[PET-OMAD, anharmonic (SCPH), on a structure that the potential relaxed and DFT didn't] tetragonal HgIn₂Se₄ [I4̄, #82], temperature: 300: static frequency of the softest supercell mode at room temperature from SCPH with an MLIP = 20 1/cm, static frequency of the softest cell-doubling mode at room temperature (SCPH, machine-learned potential) = 27 1/cm, static frequency of the lowest-lying zone-centre optic mode, provided it is polar, at room temperature by SCPH with a machine-learning interatomic potential = 42 1/cm, degree of anharmonicity σ at room temperature from SCPH with a machine-learning potential = 0.26, F_vib(300 K, SCPH, MLIP) = -55.1 meV/atom, dynamical stabilization temperature (SCPH, machine-learned potential) = 0.0 K
[PET-OMAD, anharmonic (SCPH), on a structure that the potential relaxed and DFT didn't] β-Pd₂As, temperature: 300: static frequency of the softest supercell mode at room temperature from SCPH with an MLIP = 30 1/cm, static frequency of the softest cell-doubling mode at room temperature (SCPH, machine-learned potential) = 30 1/cm, degree of anharmonicity σ at room temperature from SCPH with a machine-learning potential = 0.34, F_vib(300 K, SCPH, MLIP) = -43.8 meV/atom, dynamical stabilization temperature (SCPH, machine-learned potential) = 0.0 K